r²SCAN+rVV10 predicts that hexagonal CaAgAs (10-10) with a TiSi2 (010) (Cmcm) overlayer has a shortest distance across the interface of 2.46 angstrom and an interface dipole of 0.340 eV. r²SCAN+rVV10 gives tetragonal AgYTe2 (100) with a hexagonal LaCu2 (10-10) overlayer, coincidence cell 4 a shortest distance across the interface of 2.53 angstrom and an interface dipole of -1.13 eV. r²SCAN predicts that amorphous Al0.6B0.4O1.5 on GaN (remark: a learned potential made the glass) has a density of the insulating layer of 2.36 g/cm3 and an optical permittivity of the dielectric of 2.34. r²SCAN+rVV10 with HSE06 band edges gives rhombohedral Ba3As2O8 (0001) on a palmierite-type Sr3V2O8 (0001) substrate a valence band offset (Ba3As2O8 relative to Sr3V2O8) of -0.405 eV and a conduction band offset (Ba3As2O8 relative to Sr3V2O8) of 0.632 eV. r²SCAN+rVV10 gives Pnma Pt2Ge3(100) on P-4m2 InGaSb2(100) [zincblende (110)] a shortest distance across the interface of 2.43 angstrom and an interface dipole of 0.266 eV. r²SCAN+rVV10 with HSE06 band edges predicts that rhombohedral RbDyS2 (0001) with a monoclinic MoTe2 (001) overlayer (remark: this method failed a lab check: a barrier's change between two metals on one substrate; 4f levels left out) has an n-SBH of 2.87 eV and a p-SBH of 0.270 eV. a dielectric-dependent hybrid+SOC predicts that the interface of Bi0.5La0.5InO3 with BaTiO3, (001) orientation, at the in-plane lattice constant of KTaO3 has a valence band offset (Bi0.5La0.5InO3 relative to BaTiO3) of 0.804 eV, a calculated band gap E_g of Bi0.5La0.5InO3 of 4.02 eV and a calculated band gap E_g of BaTiO3 of 3.20 eV. r²SCAN gives Mo3Ge on Si(001) a γ_int of 1.39 J m-2.